Calculated properties

According to r²SCAN, sulfur incorporated on the oxygen sublattice (S(O)) in baddeleyite-type HfO₂ (on the O site with 3 Hf neighbours at a mean 2.08 Å, net spin 0 μB at charge +4 and 1 μB at charge +3, in a metastable form at charge +3) (remark: it has rearranged away from the named sites; the same atoms are lower as another defect; one charge is never the lowest (negative U); such barriers missed their lab check, and real ones can be far lower) has a classical capture barrier from the configuration-coordinate curves (electron capture at charge +4) of 1.41 eV and a Marcus capture barrier (electron capture at charge +4) of 0.29 eV.